Simulation summary

We ran r²SCAN on an O atom (bonded to 2 In and 2 Zn; 2.93 Å from the defect) at interstitial H (charge -1; as a hydroxyl; nearest metals Zn at 2.4 Å, Zn at 2.4 Å, Zn at 2.4 Å, Zn at 2.9 Å and Zn at 3.0 Å) in amorphous InGaZnO4 (remark: not checked against measurements; a learned potential made the glass; metals trap two of the electrons, and in HSE06 such forms are almost never as stable as charge +1; includes a lasting rearrangement of the glass; without the cell's charged background, about 0.2 eV higher per unit of positive charge; with the core hole its sign may differ) and found that its initial-state O 1s binding-energy shift (relative to its element's mean in the defect-free film) is -0.09 eV and its initial-state O 1s binding-energy shift (relative to the same atom without the defect) is 0.00 eV.